First-principles data

| Compound | Symmetry | Case | Method | Remark | Distance between Li and its nearest neighbor F in the -1 charge state [Å] |
|---|---|---|---|---|---|
| cubic CaF2 | Fm-3m | Li in an interstitial position | DFT-r2SCAN | the guest may have taken a host atom's site; this charge state isn't settled | 1.72 |